DFT results

When a Ge-vacancy complex (VAu–GeAu) in face-centered cubic gold (in the lowest form on its migration path) is calculated with RPBE (remark: a rival form or path lies close; the same calculation in PBEsol missed its lab check), the relaxation volume is -6.5 Å³.
When thermal ALD of RhSi on Si-terminated MnP-type RhSi(011) (axes b < a < c) from Rh(acac)(CO)2, then SiH4 (doses: 10 Pa for 2 s then 100 Pa for 10 s, with 5 s purges, acac: acetylacetonate) is calculated with a mean-field microkinetic model on optB88-vdW//rev-vdW-DF2 (worse than guessing on published processes) (remark: this model missed its lab check; growth from the precursor alone may be false; the precursor already loosens a ligand as it lands; the model has no sink for the precursor's carbon, so any that stays limits growth; saturation is unsure, as dense layers rebuild the surface; no growth of RhSi, with solid SiO2 favoured; that may be false, as this functional puts deposition too far uphill; not yet steady), the net Rh growth per cycle (400 °C) is 0.00 atoms/nm² and the net Si growth per cycle (400 °C) is 0.00 atoms/nm².
When glide by [001] on the (100) slip plane of cubic CuZn (Pm$\bar{3}$m) is calculated with r2SCAN, the slip vector length is 2.918 Å.
We ran LC-ωPBE-D3(BJ)/SMD//B3LYP-D4 with no outer waters on Cl⁻ coordination to aqueous [BiCl$_{4}$(H$_{2}$O)$_{2}$]⁻ that releases H$_{2}$O and forms [BiCl$_{5}$(H$_{2}$O)]²⁻ (remark: the same calculation in ωB97M-V/SMD missed its lab check; the method's mean absolute error on like measurements is 8.8 log units) and found that its log10 of the binding constant at 25 °C is 4.9.
We ran HSE06 on r²SCAN geometries on an O atom (bonded to 1 In and 3 Zn; 3.26 Å from the defect) at interstitial H (charge +1; as a hydroxyl; nearest metals Zn at 2.5 Å, Zn at 2.5 Å, In at 2.5 Å, Ga at 2.8 Å and Ga at 2.8 Å) in amorphous In-Ga-Zn oxide (In:Ga:Zn = 4:2:3) (remark: such values missed their lab check; a learned potential made the glass) and found that its quadrupole coupling C_Q of ¹⁷O is -3.54 MHz.
When the pre-reaction complex for the gas-phase abstraction reaction ReF$_{6}$ + H → ReF$_{5}$ + HF (triplet) is calculated with r²SCAN-D4//ωB97X-D3(BJ) (remark: not checked against measurements; strong spin-orbit coupling is left out), the enthalpy at 298 K relative to the separated reactants is 0.5 kJ/mol.
When the reaction SnH4(g) → SnH3* + H* (dissociative adsorption) at neighbouring atoms of two dimers in one row (bare Ge and bare Ge) on bare silicon (001) wafer surface, 2×1 reconstructed (2.36 nm² cell) is calculated with transition-state theory on rev-vdW-DF2//r²SCAN+rVV10 (remark: r2SCAN+rVV10 missed its lab check on barriers; a barrierless path may exist; a state with two lone dangling bonds may have a lower, spin-polarized form), the log10 of the rate of crossing the barrier in s⁻¹ (from the gas at 1 Torr, per free site, 400 °C) is 4.0, the log10 of the rate of crossing the barrier in s⁻¹ (from the gas at 1 Torr, per free site, 600 °C) is 3.7, the log10 of the rate of crossing the barrier in s⁻¹ (from the gas at 1 Torr, per free site, 800 °C) is 3.5, the log10 of the rate of crossing the barrier in s⁻¹ (from the gas at 1 Torr, per free site, 1000 °C) is 3.4, the log10 of the rate constant of crossing the barrier in s⁻¹ (from the adsorbed state, 400 °C) is 10.5 and the log10 of the rate constant of crossing the barrier in s⁻¹ (from the adsorbed state, 600 °C) is 10.8.
We ran r²SCAN+rVV10 on wurtzite Al$_{0.83}$Sc$_{0.17}$N alloyed with In at 8.33% of the cation sites (stress-free, one quasi-random Al36Sc8In4N48 cell) and found that its longitudinal sound speed along c at open circuit is 9.20 km/s.
When a stack of orthorhombic Hf0.5Zr0.5O2 between W(001) electrodes with 6.0 more O per nm² (interface 1) is calculated with LAK (remark: one small model of the interface; the same calculation in HSE06 failed its lab check on electron barriers), the hole barrier from the Fermi level to the oxide's VBM is 3.31 eV.
When bis(ethylbenzene)molybdenum adsorbed on a full inhibitor layer of butanal (bound by butanal → C4H7O* + ½ H2; 5.6 per nm²), less one molecule per cell, on pristine TiN(100) (1.78 nm² cell) is calculated with transition-state theory on optB88-vdW//r²SCAN+rVV10 (remark: not checked against measurements; with estimated vibrations), the Arrhenius activation energy of molecular desorption (250 °C) is 1.04 eV, the log10 of the rate constant of molecular desorption in s⁻¹ (150 °C) is 6.0, the log10 of the rate constant of molecular desorption in s⁻¹ (250 °C) is 8.4 and the log10 of the rate constant of molecular desorption in s⁻¹ (350 °C) is 10.0.
When the gas-phase reaction cyclo[C(CH(CH3)2)CH2CH2CH(CH3)CH2CH] → cyclo[C(C(CH2)(CH3))CH2CH2CH(CH3)CH2CH] + H2 is calculated with rev-vdW-DF2//PBE0-D3(BJ) (remark: not checked against measurements), the reaction enthalpy at 298 K is 94.0 kJ/mol.
We ran r²SCAN molecular dynamics on the recoil ejection of H from the surface of SiO$_{2}$ (amorphous, 1.4 free OH/nm²) (kick along the outward normal to the H atom, which has 1 H-O bond to the surface and is outermost, 1.45 nm² cell at 0 K, one trajectory after a recoil of 7.391 eV) (remark: a learned potential made the glass) and found that its rise of the H (at 1.45 fs) is 0.54 Å, its rise of the H (at 3.06 fs) is 1.06 Å, its rise of the H (at 5.01 fs) is 1.52 Å, its rise of the H (at 8.22 fs) is 2.00 Å and its rise of the H (at 13.77 fs) is 2.51 Å.